Calculated properties

Calculations on TaNbO₅ (space group Pmn2₁, orthorhombic) (biaxially strained by +1.5% in the (001) plane) with DFT-PBEsol yield a harmonic average of the effective mass of holes over crystal directions of 2.083 m0, an elastic strain energy of 5.579 meV/atom and a mean in-plane stress σ_∥ (positive = tensile) of 4.175 GPa.
Calculations on magnesium hafnate (MgHfO₃) (space group R32, rhombohedral) with DFT-PBE yield an electron effective mass m* of 0.65 m0.
With PET-OMAD-S (machine-learned potential), we obtain for WReS4 (space group P-3m1) (remark: doubtful: it includes the strain energy of another functional's geometry) an enthalpy of formation of -0.63 eV/atom.
Calculations on KNbSe₃ (space group R3m, rhombohedral) with DFT-PBE (remark: without LO-TO splitting) yield an ω_max(Γ) of 255 cm^-1.